Simulation summary

MgPtVO4 [Imma]
functional: PBE+U
magnetic moment: 0.22 μB/atom

Fe₃PtNi [P4mm]
functional: PBEsol
magnetic moment: 1.79 μB/atom

KTi2TaO6 [P4mm]
functional: PBE
remark: not the ground state
magnetic moment: 0.14 μB/atom

Ni₂PdSn [Fm-3m], keeping the Ni₂CuSn lattice
functional: r2SCAN
magnetic moment: 0.00 μB/atom